Simulation summary

Within r²SCAN + spin-orbit coupling, intermetallic Ti3Mn2Ga3 (P-62m, no. 189) is found to have a Ti orbital magnetic moment (spin quantization axis along c) of -0.011 μB, a Mn orbital magnetic moment (spin quantization axis along c) of 0.006 μB, a m_orb(Ti) for M ∥ a of -0.012 μB and a m_orb(Mn) for M ∥ a of 0.006 μB.
KCrW2O8 (potassium chromium tungsten oxide) (P-3m1, no. 164) was studied in r²SCAN + spin-orbit coupling, where its orbital moment μ_L of Cr for spins parallel to [−0.02 −0.04 1] equals -0.056 μB.
Within r²SCAN + spin-orbit coupling, intermetallic Fe4Zn (I4/m, no. 87) is found to have a Fe orbital magnetic moment (spin quantization axis along c) of 0.047 μB, a Zn orbital magnetic moment (spin quantization axis along c) of -0.003 μB, a m_orb(Fe) for M ∥ a of 0.050 μB and a m_orb(Zn) for M ∥ a of -0.003 μB.
Within r²SCAN + spin-orbit coupling, MgMnZn4 (F-43m) is found to have a μ_orb of Mn (spins ∥ [1 −1 1]) of 0.010 μB and a μ_orb of Mn (spins ∥ [110]) of 0.013 μB.
V2ZnAl (P4/mmm) was studied in r²SCAN + spin-orbit coupling, where its m_orb(V) for M ∥ a equals -0.016 μB.
Within r²SCAN + spin-orbit coupling, NiMn3O8 (nickel manganese oxide) (R-3m, no. 166) is found to have a Mn orbital magnetic moment (spin quantization axis along c) of -0.012 μB.
Within r²SCAN + spin-orbit coupling, FeRh (iron rhodium) (R-3m, no. 166) is found to have a Fe orbital magnetic moment (spin quantization axis along c) of 0.069 μB and a m_orb(Fe) for M ∥ a of 0.051 μB.
Within r²SCAN + spin-orbit coupling, Zr3CoC (zirconium cobalt carbide) (Cmcm, no. 63) is found to have a Co orbital magnetic moment (spin quantization axis along c) of 0.053 μB.
Within r²SCAN + spin-orbit coupling, CoNi3As2 (cobalt nickel arsenide) (Ibam, no. 72) is found to have a m_orb(Co) for M ∥ a of 0.015 μB and a μ_orb of Co (spins ∥ b) of 0.014 μB.
Within r²SCAN + spin-orbit coupling, Ba2TcO4 (barium technetium oxide) (I4/mmm, no. 139) is found to have a Tc orbital magnetic moment (spin quantization axis along c) of -0.037 μB and a μ_orb of Tc (spins ∥ [1 −1 0]) of -0.035 μB.
Within r²SCAN + spin-orbit coupling, MnSe5 (manganese selenide) (P2/m, no. 10) is found to have an orbital moment μ_L of Mn for spins parallel to [1 0 0.87] of 0.027 μB.
Within r²SCAN + spin-orbit coupling, FeNiPt2 (P4/mmm) is found to have a Fe orbital magnetic moment (spin quantization axis along c) of 0.070 μB, a Ni orbital magnetic moment (spin quantization axis along c) of 0.046 μB, a Pt orbital magnetic moment (spin quantization axis along c) of 0.091 μB, a m_orb(Fe) for M ∥ a of 0.084 μB, a m_orb(Ni) for M ∥ a of 0.019 μB and a m_orb(Pt) for M ∥ a of 0.103 μB.
intermetallic Ni2PdPt8 (C2/m, no. 12) was studied in r²SCAN + spin-orbit coupling, where its μ_orb of Ni (spins ∥ b) equals 0.002 μB, its μ_orb of Pd (spins ∥ b) equals -0.019 μB, its orbital moment μ_L of Ni for spins parallel to [0.21 0 1] equals 0.016 μB and its orbital moment μ_L of Pd for spins parallel to [0.21 0 1] equals -0.003 μB.
Y2FeAl4Ge2 (yttrium iron aluminum germanide) (I4/mmm, no. 139) was studied in r²SCAN + spin-orbit coupling, where its μ_orb of Fe (spins ∥ [110]) equals 0.038 μB and its μ_orb of Fe (spins ∥ [1 −1 0]) equals 0.037 μB.
Within r²SCAN + spin-orbit coupling, BaCuMnSe3 (Cmcm) is found to have a Mn orbital magnetic moment (spin quantization axis along c) of 0.020 μB and a m_orb(Mn) for M ∥ a of 0.015 μB.
Within r²SCAN + spin-orbit coupling, YFeCoSi2 (yttrium iron cobalt silicide) (I-4m2, no. 119) is found to have a Fe orbital magnetic moment (spin quantization axis along c) of 0.023 μB, a Co orbital magnetic moment (spin quantization axis along c) of 0.033 μB, a m_orb(Fe) for M ∥ a of 0.039 μB and a m_orb(Co) for M ∥ a of 0.028 μB.